DFT results

1. GaPdY (001) surface (#62), 11.3 Å film: HSE06 (remark: doubtful: it includes the strain energy of another functional's geometry) surface energy 1.56 J/m²
2. CoTi4 (100) surface (#87), 3.5 Å film: r2SCAN work function 3.63 eV
3. Ge8SSe3Te4 (Pm), neutral Ge vacancy (site 4 of 8), 32-atom cell, from the pure elements: optB86b-vdW (remark: doubtful: it includes the strain energy of another functional's geometry) formation energy 0.84 eV
4. O1-NiO2 (#164), point defect Cd_{Ni}, 5.56% Cd: rVV10 theoretical widest gap near the Fermi level 0.254 eV, theoretical gap between filled and empty levels 0.254 eV